Calculated properties

cubic AlNi4Ti3 in No. 229 by GGA-PBE → bulk modulus K 160 GPa